Ru(0001) surface reaction step RuCl(CO)₃(s) + AlH₃Cl(s) → RuHCl(CO)₃(s) + AlH₂Cl(s), with (s) denoting an adsorbed surface species by harmonic transition-state theory on rev-vdW-DF2 (remark: this method missed its lab check on barriers; a ligand is bound by another atom than usual; only an estimate, as no saddle converged) => log10 of the backward rate constant in s⁻¹ (300 °C, per site at unit coverages) 8.2
surface reaction SiH₄(ad) → SiH₃(ad) + H(ad) on the Si termination of C54-TiSi₂(111) in the presence of 8.8 preadsorbed Br atoms per nm², surface cell area 1.36 nm² by harmonic transition-state theory on rev-vdW-DF2 (remark: this method missed its lab check on clean surfaces' barriers; the surface itself rearranges; an adsorbed state may be short-lived; the layer has a lower arrangement that the search missed; the barrier may be too high, as the path starts above the reactants' lowest state; counts from the reactant's rearranged layer; the top may be too high, as its layer is in a higher form than the reactant's; the search may have missed a lower arrangement of the layer; may include a further rebuilding of the surface; the layer is metastable) => log10 of the backward rate constant in s⁻¹ (300 °C, per site at unit coverages) 4.2
the reaction MoBr* → Mo* + Br* on Si-terminated tetragonal MoSi2(112) precovered with 7.3 Si per nm², 1.24 nm² cell by harmonic transition-state theory on rev-vdW-DF2 (remark: this method missed its lab check on clean surfaces' barriers; the surface itself rearranges; the layer rearranges into a lower form than its reference; the search may have missed a lower arrangement of the layer; only an estimate, as no saddle converged) => log10 of the backward rate constant in s⁻¹ (300 °C, per site at unit coverages) 10.3
BO* dissociation to B* and O* on the Si-terminated NbSi₂(101̄2) surface by harmonic transition-state theory on rev-vdW-DF2 (remark: this method missed its lab check on barriers; the surface itself rearranges) => log10 of the backward rate constant in s⁻¹ (300 °C, per site at unit coverages) 1.2
reaction Co(iPr-amd)2* → Co(CH3CH(CH2)NC(CH3)NCH(CH3)CH3)(iPr-amd)* + H* on Al/Co-terminated CoAl(110), iPr-amd: N,N'-diisopropylacetamidinate by harmonic transition-state theory on RPBE//rev-vdW-DF2 (remark: may be bound too weakly, as this method favours another spin) => log10 of the backward rate constant in s⁻¹ (300 °C, per site at unit coverages) -5.3, log10 of the reaction probability per collision from the gas (300 °C) -29.6
surface step HCOOH* + F* → HCOO* + HF* on an Mo(110) slab carrying 7.1 preadsorbed F atoms per nm², surface cell area 1.12 nm² by harmonic transition-state theory on r²SCAN+rVV10//rev-vdW-DF2 (remark: the same calculation in rev-vdW-DF2 missed its lab check on clean surfaces' barriers; the layer rearranges into a higher form than its reference, and a lower one may exist; an adsorbed state may be short-lived) => log10 of the backward rate constant in s⁻¹ (300 °C, per site at unit coverages) 12.6
the reaction BO* → B* + O* on Al/Sc-terminated Al3Sc(111) by harmonic transition-state theory on rev-vdW-DF2 (remark: this method missed its lab check on barriers; the surface itself rearranges; an adsorbed atom has sunk below the surface; the saddle has no imaginary mode on a rigid slab) => log10 of the backward rate constant in s⁻¹ (300 °C, per site at unit coverages) 1.1
the reaction IrCl(CO)3* + Zn(C2H5)* → Zn(C2H5)Cl* + Ir(CO)3* on Ir(111) by harmonic transition-state theory on optB88-vdW//rev-vdW-DF2 (remark: the same calculation in rev-vdW-DF2 missed its lab check on barriers; a bond is so stretched that an adsorbate may be little more than its pieces; no saddle, and the path may rise further) => log10 of the backward rate constant in s⁻¹ (300 °C, per site at unit coverages) 12.0
surface reaction CH₂CH₂I_ads → CH₂CHI_ads + H_ads on single-crystal Cu(111) by harmonic transition-state theory on r²SCAN+rVV10//rev-vdW-DF2 (remark: the same calculation in rev-vdW-DF2 missed its lab check on barriers; only an estimate, as no saddle converged; a reactant or product has no intact minimum) => log10 of the backward rate constant in s⁻¹ (300 °C, per site at unit coverages) 6.8
*MoO(HCl)(NH)Cl₂ → *MoO(NH)Cl₂ + *HCl on β-Mo₂N(001) (Mo/N-terminated) by harmonic transition-state theory on RPBE//rev-vdW-DF2 (remark: a lower minimum than the products' lies just after the saddle; only an estimate, as no saddle converged) => log10 of the backward rate constant in s⁻¹ (300 °C, per site at unit coverages) 12.9
reaction Ta(N(CH3)2)5* → Ta(CH3NCH2)(N(CH3)2)4* + H* on Si-terminated TaSi2(10-12) by harmonic transition-state theory on RPBE//rev-vdW-DF2 (remark: the barrier may be too low, as DFT didn't follow the whole path) => log10 of the backward rate constant in s⁻¹ (300 °C, per site at unit coverages) 13.1, log10 of the reaction probability per collision from the gas (300 °C) -19.6
Al(CH₃CH(CH₂)CH₃)3Cl* + Rh(CO)₂* → Al(CH₃CH(CH₂)CH₃)2Cl* + Rh(CH₃CH(CH₂)CH₃)(CO)₂* on the Al/Rh-terminated RhAl(110) surface by harmonic transition-state theory on rev-vdW-DF2 (remark: this method missed its lab check on barriers; an adsorbate has partly split) => log10 of the backward rate constant in s⁻¹ (300 °C, per site at unit coverages) 0.1
I-elimination step cyclo[CH(SiI₃)CHCHCHCH]* → cyclo[CH(SiI₂)CHCHCHCH]* + I* on a CoSi(100) slab with Co/Si termination by harmonic transition-state theory on optB88-vdW//rev-vdW-DF2 (remark: the same calculation in rev-vdW-DF2 missed its lab check on barriers; a bond is so stretched that an adsorbate may be little more than its pieces; the barrier may be too low, as DFT didn't follow the whole path) => log10 of the backward rate constant in s⁻¹ (300 °C, per site at unit coverages) -3.8
reaction AlH2(Me-amd)* → AlH(Me-amd)* + H* on Rh(111), Me-amd: N,N'-dimethylacetamidinate by harmonic transition-state theory on rev-vdW-DF2 (remark: this method missed its lab check on barriers; the path may not begin at the reactant's pose; no saddle was found on the path) => log10 of the backward rate constant in s⁻¹ (300 °C, per site at unit coverages) 12.6, log10 of the reaction probability per collision from the gas (300 °C) 0.0
the reaction cyclo[C(CH2CH3)(SiCl)CHCHCHCH]* → (EtCp)* + SiCl* on Ni/Si-terminated NiSi(111) by harmonic transition-state theory on optB88-vdW//rev-vdW-DF2 (remark: the same calculation in rev-vdW-DF2 missed its lab check on barriers) => log10 of the backward rate constant in s⁻¹ (300 °C, per site at unit coverages) 0.7
the reaction Ti(C2H5)CpCl2* → Ti(C2H4)CpCl2* + H* on Al-terminated Al3Ti(110) by harmonic transition-state theory on r²SCAN+rVV10//rev-vdW-DF2 (remark: the same calculation in rev-vdW-DF2 missed its lab check on barriers; may include the slab's own magnetism; the barrier may be too low, as DFT didn't follow the whole path; the barrier may be far too high, as the path may not begin at the reactant's lowest pose) => log10 of the backward rate constant in s⁻¹ (300 °C, per site at unit coverages) 8.8
AlH(N(CH₃)₃)* dissociation to Al(N(CH₃)₃)* and H* on the Pt(111) surface by harmonic transition-state theory on RPBE//rev-vdW-DF2 (remark: the saddle is mainly another motion than the bond's breaking) => log10 of the backward rate constant in s⁻¹ (300 °C, per site at unit coverages) 5.9
reaction Al(CH3CH(CH2)CH3)2(CH3O)* → Al(CH3CH(CH2)CH3)(CH3O)* + CH3CH(CH2)CH3* on Al-terminated Al3Ta(110) by harmonic transition-state theory on r²SCAN+rVV10//rev-vdW-DF2 (remark: the same calculation in rev-vdW-DF2 missed its lab check on barriers; the path may not begin at the reactant's pose) => log10 of the backward rate constant in s⁻¹ (300 °C, per site at unit coverages) 12.2, log10 of the reaction probability per collision from the gas (300 °C) 0.0
reaction Al(acac)* → Al* + acac* on Al-terminated θ-CuAl2(001) precovered with 10.9 O per nm², 1.46 nm² cell, acac: acetylacetonate by harmonic transition-state theory on RPBE//rev-vdW-DF2 (remark: the surface itself rearranges; the layer has a lower arrangement that the search missed; the saddle has no imaginary mode on a rigid slab; counts from the reactant's rearranged layer; the top may be too high, as its layer is in a higher form than the reactant's; may include a further rebuilding of the surface; the barrier may be too low, as DFT didn't follow the whole path) => log10 of the backward rate constant in s⁻¹ (300 °C, per site at unit coverages) -12.2
SiI₃N(CH₃)₂* → N(CH₃)₂* + SiI₃* on TiSi(210) (Si-term., b < c < a) by harmonic transition-state theory on rev-vdW-DF2 (remark: this method missed its lab check on barriers; an adsorbate has partly split; only an estimate, as no saddle converged; further bonds break past the saddle) => log10 of the backward rate constant in s⁻¹ (300 °C, per site at unit coverages) -3.1
the reaction CH3CH* → CH3C* + H* on Si-terminated tetragonal WSi2(112) by harmonic transition-state theory on RPBE//rev-vdW-DF2 => log10 of the backward rate constant in s⁻¹ (300 °C, per site at unit coverages) 3.5
acetylacetone dissociation (Hacac* → acac* + H*) on Co(0001), Hacac: acetylacetone (enol), acac: acetylacetonate by harmonic transition-state theory on RPBE//rev-vdW-DF2 => log10 of the backward rate constant in s⁻¹ (300 °C, per site at unit coverages) 2.6, log10 of the reaction probability per collision from the gas (300 °C) -18.1
reaction of adsorbed Al(CH₃CH(CH₂)CH₃)3 with adsorbed IrCl(CO)₃ to give adsorbed Al(CH₃CH(CH₂)CH₃)3Cl and Ir(CO)₃ on the Al/Ir-terminated (110) surface of IrAl by harmonic transition-state theory on optB88-vdW//rev-vdW-DF2 (remark: the same calculation in rev-vdW-DF2 missed its lab check on barriers; a bond is so stretched that an adsorbate may be little more than its pieces; only an estimate, as no saddle converged) => log10 of the backward rate constant in s⁻¹ (300 °C, per site at unit coverages) 6.7